DFT results

With transition-state theory on optB88-vdW//r2SCAN+rVV10 (no better than guessing on published processes), we obtain for the initial uptake of tricarbonyl(trimethylenemethane)ruthenium after the inhibitor 3-hexyne (100 Pa; a full layer wherever it stays) on pristine Ru(0001) against a methylated amorphous SiO2 model of SiOCH bearing 2.8 Si-CH3 and 1.4 OH groups per nm² (partial pressure of the precursor: 10 Pa) (remark: r2SCAN+rVV10 missed its lab check on sticking probabilities; first steps on ideal surfaces, not a film's selectivity; one patch of a glass that a learned potential made; the limits are for a further step that takes 1 s or no time; the slab may have a lower form; this approach missed its lab check on selectivity; uptake on Ru(0001) is rough; uptake on SiOCH may be too low) a lower bound on the base-10 logarithm of the uptake rate on Ru(0001) relative to SiOCH at 250 °C of -11.3, a lower bound on the base-10 logarithm of the uptake rate on Ru(0001) relative to SiOCH at 350 °C of -9.6, an upper limit of the common logarithm of the uptake rate on Ru(0001) divided by that on SiOCH, 250 °C of -9.6 and an upper limit of the common logarithm of the uptake rate on Ru(0001) divided by that on SiOCH, 350 °C of -6.1.